DFT-r2SCAN predicts that BaCu2O3 (P41212) has a largest site-resolved magnetic moment of 0.55 Bohr magnetons, a saturation magnetization of 0.00 T and an E(lowest non-FM order) − E(FM) of -63 meV per magnetic atom.

r2SCAN+U predicts that Li5Al3Mo2O10 (Cmc21) has a formation energy from the elements of -2.60 eV per atom.